Calculated properties

Compound, Space group, Case, Functional, Remark, Result
HfZrO4, Pc, "Al on Zr's site next to C on O's site, polar orthorhombic phase, Hf and Zr in alternate (001) planes, charge +3, at a 3-fold site of O, C1 symmetry", HSE06 at r2SCAN's lattice, -, ⟨d(C–O)⟩ over 2 O neighbors of the defect C 1.290 angstrom; ⟨d(Al–O)⟩ over 3 O neighbors of the defect Al 1.831 angstrom
monoclinic O₂Zr, -, "C atom occupying an O lattice site next to a Ga atom occupying a Zr lattice site, charge +1, at a 3-fold site of O, C1 symmetry", HSE06 at r2SCAN's lattice, the structure may be metastable in r2SCAN, ⟨d(C–O)⟩ over 2 O neighbors of the defect C 1.422 angstrom